First-principles data

- methylated amorphous SiO2 (a model of SiOCH), with 2.8 Si-CH3 and 1.4 OH per nm², carrying the product of O-H* + Ru(EtCp)2 → O-Ru(EtCp)* + EtCpH, reaction Ru(EtCp)* + H2 → RuH(EtCp)* + H* (with that H on an atom that held the fragment), surface cell area 1.45 nm², p = 10 Pa: transition-state theory on rev-vdW-DF2//r2SCAN+rVV10 (remark: not checked against measurements; one patch of a glass that a learned potential made; the precursor's own reaction is doubtful; the slab may have a lower form) Arrhenius activation energy referenced to the adsorbed state at 250 °C 0.92 eV, log10 of the surface reaction rate constant relative to the adsorbed state, k in s⁻¹, T = 250 °C 4.3, log10 of the gross forward rate per site in s⁻¹ at 250 °C, not corrected for the reverse reaction -3.0
- pristine Mo(110), reaction Ru(tmm)(CO)3 → Ru(tmm)(CO)2* + CO* (Ru(tmm)(CO)3 = tricarbonyl(trimethylenemethane)ruthenium) at a full inhibitor layer of butanal (bound by butanal → C4H7O* + ½ H2; 5.9 per nm²), less one molecule per cell,, surface cell area 1.54 nm², p = 10 Pa: transition-state theory on r2SCAN+rVV10 (remark: not checked against measurements; from a constrained structure, not a true saddle; the inhibitors move aside, over an unknown barrier; the top may be a constrained point on the way into the layer; with estimated vibrations) Arrhenius activation energy referenced to the adsorbed state at 250 °C 1.85 eV, log10 of the pre-exponential factor for the reaction from the adsorbed state in s⁻¹ at 250 °C 11.0, log10 of the surface reaction rate constant relative to the adsorbed state, k in s⁻¹, T = 250 °C -6.8, log10 γ (γ = reaction probability per collision) at 250 °C -21.8
- amorphous Al2O3 with 7.2 F per nm², reaction F* + RuO4 → RuO4F* (bound by one of its O in the place of that F), 1.11 nm² cell, gas at 10 Pa: transition-state theory on optB88-vdW//r2SCAN+rVV10 (remark: r2SCAN+rVV10 missed its lab check on sticking probabilities; one patch of a glass that a learned potential made; the slab has a lower form) Arrhenius activation energy referenced to the adsorbed state at 250 °C 1.04 eV, log10 of the surface reaction rate constant relative to the adsorbed state, k in s⁻¹, T = 250 °C 2.1, lg(k_rev/s⁻¹), T = 250 °C 10.0, log10 of the gross forward rate per site in s⁻¹ at 250 °C, not corrected for the reverse reaction -2.1
- bare TiN(100), reaction [C2H3O2]* + Mo(MeCp)(CO)2(NO) → [C2H3O2]Mo(MeCp)(CO)(NO)* + CO (Mo(MeCp)(CO)2(NO) = dicarbonyl(methylcyclopentadienyl)(nitrosyl)molybdenum) at a full inhibitor layer of acetic acid (bound by AcOH → C2H3O2* + ½ H2; 5.6 per nm²), 1.78 nm² cell, gas at 10 Pa: transition-state theory on rev-vdW-DF2//r2SCAN+rVV10 (remark: not checked against measurements; a higher saddle may lie on the way; an unconfirmed saddle; its electronic state is in doubt; other bonds change too; with estimated vibrations) Arrhenius activation energy referenced to the adsorbed state at 250 °C 2.32 eV, log10 of the surface reaction rate constant relative to the adsorbed state, k in s⁻¹, T = 250 °C -11.9